Simulation summary

formula	space group	system	functional	remark	result
Ti2CN	P-3m1, #164	-	LDA	-	ΔHf -1.56 eV/atom
MnW5Si2	P-4m2	-	HSE06	-	bulk elastic modulus 295 GPa
ScAlN2	P4/mmm, #123	P = 2 GPa	r²SCAN	-	cell volume per atom 10.0 Å³/atom
FeCu2Ga4	I4/mmm, #139	-	MACE-MPA-0 (machine-learned potential)	without LO-TO splitting	ω_max(Γ) 243 1/cm